Computed values

Crystal	Symmetry	Case	Theory	Remark	Result
Sc4As2SeS	P2/m	neutral N interstitial, 32-atom cell	r2SCAN	-	greatest distance moved by any host atom 0.466 Å
Bi2Ca2SSr2	I4/mmm	-	PBEsol	without LO-TO splitting	highest optical phonon frequency at Γ 395 cm-1